[r2SCAN+D3(BJ)] PbBrI (R-3m), +1% biaxial strain in the (0001) plane: theoretical smallest valence-to-conduction band gap at the same k-point = 2.514 eV
[optB88-vdW] LiHg2BSe4 (No. 82), (001)-plane biaxial strain: +1.5%: theoretical smallest valence-to-conduction band gap at the same k-point = 0.583 eV
[r2SCANh] ordered In0.6Al0.4As (No. 160), pressure: 1 GPa: theoretical smallest valence-to-conduction band gap at the same k-point = 1.261 eV
[HSE12] Al3PBi2 (P3m1), on the lattice of Al3PSb2: theoretical smallest valence-to-conduction band gap at the same k-point = 0.475 eV
[HSE12s] Sn3S2Se4 (P-3m1), +1.5% biaxial strain in the (0001) plane: theoretical smallest valence-to-conduction band gap at the same k-point = 1.825 eV
[HSE] CaSnO3 (R3c): theoretical smallest valence-to-conduction band gap at the same k-point = 4.196 eV
[LC-ωPBE] rutile SnO2, (100)-plane biaxial strain: -1%: theoretical smallest valence-to-conduction band gap at the same k-point = 8.568 eV; vs measured: unstrained SnO2 (P42/mnm): band gap = 3.6 eV (bulk)
[evGW0@PBEsol] CsSrF3 (No. 161), lattice parameters set to CsBaF3 values: theoretical smallest valence-to-conduction band gap at the same k-point = 9.645 eV